Calculated properties

| Compound | Symmetry | Case | Method | ¹³C hyperfine tensor eigenvalue with the smallest absolute value [MHz] | ¹³C hyperfine tensor eigenvalue with the second-largest absolute value [MHz] | Largest-magnitude principal component of the carbon-13 HFC tensor [MHz] | Part of the ¹³C hyperfine constant a$_{iso}$ due to core-electron spin polarization [MHz] |
|---|---|---|---|---|---|---|---|
| 4H-SiC | P6$_3$mc, #186 | B-B pair (B$_\text{C}$–B$_\text{C}$), 4H polytype, charge -1, spin 1/2, on the quasi-cubic site of C and the quasi-cubic site of C, about Cs symmetry, nucleus: C with 4 Si at 1.84 to 1.89 Å, 3.1 Å from the atom with the most spin | HSE | -0.27 | -1.19 | 4.83 | -2.29 |